First-principles data

1. ZnAg3 [I4/mmm, no. 139]: LDA (VWN) density of electronic states g(E) within roughly 0.2 eV on either side of the Fermi level 0.277 states/eV per atom, mean Fermi speed 13.16 10⁵ m/s